First-principles data

1. V4Mn3Ni (space group Pmmm): r2SCAN ε$_2$ at 3 eV excluding the intraband (Drude) term 21, ε$_2$ at 5 eV excluding the intraband (Drude) term 10
2. rhombohedral YRh$_2$Ga (space group R-3m): r2SCAN ε$_2$ at 0.5 eV excluding the intraband (Drude) term 100, ε$_2$ at 0.75 eV excluding the intraband (Drude) term 64, ε$_2$ at 1 eV excluding the intraband (Drude) term 40, ε$_2$ at 1.25 eV excluding the intraband (Drude) term 34, ε$_2$ at 1.5 eV excluding the intraband (Drude) term 29, ε$_2$ at 2 eV excluding the intraband (Drude) term 24
3. orthorhombic Ti$_2$Rh$_5$P (space group Pbam): r2SCAN ε$_2$ at 0.5 eV excluding the intraband (Drude) term 60, ε$_2$ at 0.75 eV excluding the intraband (Drude) term 49, ε$_2$ at 1 eV excluding the intraband (Drude) term 34, ε$_2$ at 1.25 eV excluding the intraband (Drude) term 32, ε$_2$ at 1.5 eV excluding the intraband (Drude) term 31, ε$_2$ at 2 eV excluding the intraband (Drude) term 28
4. Ca2LaPt3 (space group Cmmm): r2SCAN ε$_2$ at 0.5 eV excluding the intraband (Drude) term 23, ε$_2$ at 0.75 eV excluding the intraband (Drude) term 8.6, ε$_2$ at 1 eV excluding the intraband (Drude) term 12, ε$_2$ at 1.25 eV excluding the intraband (Drude) term 24, ε$_2$ at 1.5 eV excluding the intraband (Drude) term 26, ε$_2$ at 2 eV excluding the intraband (Drude) term 19
5. monoclinic SbTe$_3$ (space group C2/m): r2SCAN+rVV10 ε$_2$ at 0.5 eV excluding the intraband (Drude) term 109, ε$_2$ at 0.75 eV excluding the intraband (Drude) term 61, ε$_2$ at 1 eV excluding the intraband (Drude) term 22, ε$_2$ at 1.25 eV excluding the intraband (Drude) term 15, ε$_2$ at 1.5 eV excluding the intraband (Drude) term 8.4, ε$_2$ at 2 eV excluding the intraband (Drude) term 4.0
6. trigonal Ti$_3$CNS (space group P-3m1): r2SCAN ε$_2$ at 3 eV excluding the intraband (Drude) term 7.4, ε$_2$ at 5 eV excluding the intraband (Drude) term 8.5
7. orthorhombic TiW$_2$ (space group Fmmm): r2SCAN ε$_2$ at 0.5 eV excluding the intraband (Drude) term 64, ε$_2$ at 0.75 eV excluding the intraband (Drude) term 42, ε$_2$ at 1 eV excluding the intraband (Drude) term 27, ε$_2$ at 1.25 eV excluding the intraband (Drude) term 23, ε$_2$ at 1.5 eV excluding the intraband (Drude) term 25, ε$_2$ at 2 eV excluding the intraband (Drude) term 22
8. rhombohedral NiPd$_2$Ge$_4$ (space group R-3m): r2SCAN ε$_2$ at 3 eV excluding the intraband (Drude) term 14, ε$_2$ at 5 eV excluding the intraband (Drude) term 8.7
9. orthorhombic Sr$_2$RhPtIn$_4$ (space group Amm2): r2SCAN ε$_2$ at 3 eV excluding the intraband (Drude) term 11, ε$_2$ at 5 eV excluding the intraband (Drude) term 4.4
10. trigonal CaSc$_3$Al$_8$ (space group P3m1): r2SCAN ε$_2$ at 3 eV excluding the intraband (Drude) term 19, ε$_2$ at 5 eV excluding the intraband (Drude) term 8.1
11. LaSe2 (space group P4/nmm): r2SCAN+rVV10 ε$_2$ at 3 eV excluding the intraband (Drude) term 3.3, ε$_2$ at 5 eV excluding the intraband (Drude) term 9.4
12. orthorhombic LaNiGe$_3$ (space group Cmmm): r2SCAN ε$_2$ at 0.5 eV excluding the intraband (Drude) term 36, ε$_2$ at 0.75 eV excluding the intraband (Drude) term 32, ε$_2$ at 1 eV excluding the intraband (Drude) term 30, ε$_2$ at 1.25 eV excluding the intraband (Drude) term 28, ε$_2$ at 1.5 eV excluding the intraband (Drude) term 25, ε$_2$ at 2 eV excluding the intraband (Drude) term 20
13. orthorhombic HfTa$_2$Mo (space group Immm): r2SCAN ε$_2$ at 0.5 eV excluding the intraband (Drude) term 72, ε$_2$ at 0.75 eV excluding the intraband (Drude) term 36, ε$_2$ at 1 eV excluding the intraband (Drude) term 25, ε$_2$ at 1.25 eV excluding the intraband (Drude) term 25, ε$_2$ at 1.5 eV excluding the intraband (Drude) term 21, ε$_2$ at 2 eV excluding the intraband (Drude) term 18
14. tetragonal Sr$_2$Ag$_3$ZnSn$_4$ (space group P-4m2): r2SCAN ε$_2$ at 0.5 eV excluding the intraband (Drude) term 65, ε$_2$ at 0.75 eV excluding the intraband (Drude) term 29, ε$_2$ at 1 eV excluding the intraband (Drude) term 19, ε$_2$ at 1.25 eV excluding the intraband (Drude) term 17, ε$_2$ at 1.5 eV excluding the intraband (Drude) term 10, ε$_2$ at 2 eV excluding the intraband (Drude) term 11
15. rhombohedral Sc$_4$RuRh$_2$Sn (space group R-3m): r2SCAN ε$_2$ at 0.5 eV excluding the intraband (Drude) term 100, ε$_2$ at 0.75 eV excluding the intraband (Drude) term 64, ε$_2$ at 1 eV excluding the intraband (Drude) term 34, ε$_2$ at 1.25 eV excluding the intraband (Drude) term 19, ε$_2$ at 1.5 eV excluding the intraband (Drude) term 13, ε$_2$ at 2 eV excluding the intraband (Drude) term 9.3
16. orthorhombic Y$_2$Cu$_2$Ga$_3$ (space group Cmcm): r2SCAN ε$_2$ at 0.5 eV excluding the intraband (Drude) term 68, ε$_2$ at 0.75 eV excluding the intraband (Drude) term 43, ε$_2$ at 1 eV excluding the intraband (Drude) term 30, ε$_2$ at 1.25 eV excluding the intraband (Drude) term 16, ε$_2$ at 1.5 eV excluding the intraband (Drude) term 16, ε$_2$ at 2 eV excluding the intraband (Drude) term 15